Computed values

LDA+U run on CoTeI [C2/m] finished: shear modulus (Hill average) = 17.40 GPa, Young's modulus (Hill average) = 43.90 GPa, Poisson's ratio (Hill average) = 0.262
PET-OMAD-S (machine-learned potential) run on Ba2PdSn6 [#164] finished: shear modulus (Hill average) = 22.81 GPa, Young's modulus (Hill average) = 57.80 GPa, elastic constant C11 = 62.33 GPa, elastic constant C12 = 23.45 GPa, elastic constant C13 = 28.90 GPa, elastic constant C33 = 93.88 GPa
MACE-MPA-0 (machine-learned potential) run on Ba5Sb2O2 [C2/m] finished: shear modulus (Hill average) = 14.23 GPa, Young's modulus (Hill average) = 36.37 GPa, highest zone-centre vibration of the computed cell = 295.8 cm⁻¹, Poisson's ratio (Hill average) = 0.277, longitudinal speed of sound in a polycrystal = 3.018 km/s, transverse speed of sound in a polycrystal = 1.675 km/s
MACE-MPA-0 (machine-learned potential) run on Li2Cd2In2Te5Se [#1] finished: shear modulus (Hill average) = 12.39 GPa, Young's modulus (Hill average) = 32.36 GPa, highest zone-centre vibration of the computed cell = 352.5 cm⁻¹, energy of mixing from LiCdInSe3 and LiCdInTe3 in the Cm structure = -5.549 meV/atom, Poisson's ratio (Hill average) = 0.306, longitudinal speed of sound in a polycrystal = 3.001 km/s
PET-MAD-S 1.6 (machine-learned potential) run on KRhSe2 [R-3m] finished: shear modulus (Hill average) = 32.68 GPa, Young's modulus (Hill average) = 82.59 GPa, elastic constant C11 = 122.4 GPa, elastic constant C12 = 35.70 GPa, elastic constant C13 = 35.87 GPa, elastic constant C33 = 76.69 GPa
PET-OMAD-S+D3(BJ) (machine-learned potential) run on Te4AsP3S2 [#8] (remark: doubtful: it relaxed to a cell whose proportions differ from the given one's by over 8%) finished: shear modulus (Hill average) = 26.33 GPa, Young's modulus (Hill average) = 66.65 GPa, highest zone-centre vibration of the computed cell = 308.1 cm⁻¹, energy of mixing from Te2As2S and Te2P2S in the R-3m structure = 6.602 meV/atom, Poisson's ratio (Hill average) = 0.266
PET-OMat-S (machine-learned potential) run on HfPtCuIn [#216] finished: shear modulus (Hill average) = 35.31 GPa, Young's modulus (Hill average) = 98.04 GPa, elastic constant C11 = 161.4 GPa, elastic constant C12 = 138.8 GPa, elastic constant C44 = 72.06 GPa, Poisson's ratio (Hill average) = 0.388
SevenNet-0 (machine-learned potential) run on Sc4Ni2GaGe4 [C2/m] finished: shear modulus (Hill average) = 33.89 GPa, Young's modulus (Hill average) = 92.09 GPa, Poisson's ratio (Hill average) = 0.358, longitudinal speed of sound in a polycrystal = 5.125 km/s, transverse speed of sound in a polycrystal = 2.407 km/s, elastic Debye temperature = 313.9 K
PET-MAD-S 1.6 (machine-learned potential) run on Ti6SiC2N2 [#12] finished: shear modulus (Hill average) = 134.7 GPa, Young's modulus (Hill average) = 325.0 GPa, highest zone-centre vibration of the computed cell = 642.2 cm⁻¹, Poisson's ratio (Hill average) = 0.207, longitudinal speed of sound in a polycrystal = 8.799 km/s, transverse speed of sound in a polycrystal = 5.349 km/s
MACE-MPA-0 (machine-learned potential) run on Mg2CdZnSe4 [#8] finished: shear modulus (Hill average) = 17.44 GPa, Young's modulus (Hill average) = 46.43 GPa, Poisson's ratio (Hill average) = 0.331, longitudinal speed of sound in a polycrystal = 4.071 km/s, transverse speed of sound in a polycrystal = 2.047 km/s, elastic Debye temperature = 227.7 K
SevenNet-0+D3(BJ) (machine-learned potential) run on BaTl2O2 [R-3m] finished: shear modulus (Hill average) = 6.85 GPa, Young's modulus (Hill average) = 19.22 GPa, Poisson's ratio (Hill average) = 0.402
SevenNet-0 (machine-learned potential) run on Ag4TiSiTe6 [#8] finished: shear modulus (Hill average) = 8.14 GPa, Young's modulus (Hill average) = 22.83 GPa, highest zone-centre vibration of the computed cell = 323.5 cm⁻¹, energy of mixing from Ag2TiTe3 and Ag2SiTe3 in the Cmc21 structure = -6.462 meV/atom, Poisson's ratio (Hill average) = 0.402, longitudinal speed of sound in a polycrystal = 2.999 km/s
PBEsol run on Sr2GaGeN [#11] finished: shear modulus (Hill average) = 33.98 GPa, Young's modulus (Hill average) = 83.92 GPa, Poisson's ratio (Hill average) = 0.235, longitudinal speed of sound in a polycrystal = 4.504 km/s, transverse speed of sound in a polycrystal = 2.652 km/s, elastic Debye temperature = 308.6 K
PET-OMAD-S (machine-learned potential) run on Cd2Hg4S3Se3 [Cm] finished: shear modulus (Hill average) = 14.26 GPa, Young's modulus (Hill average) = 39.32 GPa, Poisson's ratio (Hill average) = 0.379
r2SCAN run on ScPO4 [#63] finished: shear modulus (Hill average) = 65.43 GPa, Young's modulus (Hill average) = 161.9 GPa, Poisson's ratio (Hill average) = 0.237, longitudinal speed of sound in a polycrystal = 7.610 km/s, transverse speed of sound in a polycrystal = 4.466 km/s, elastic Debye temperature = 647.4 K
SevenNet-0 (machine-learned potential) run on Ti3MoCo2Ge3 [Amm2] finished: shear modulus (Hill average) = 34.36 GPa, Young's modulus (Hill average) = 96.11 GPa, highest zone-centre vibration of the computed cell = 280.7 cm⁻¹, Poisson's ratio (Hill average) = 0.398, longitudinal speed of sound in a polycrystal = 5.276 km/s, transverse speed of sound in a polycrystal = 2.168 km/s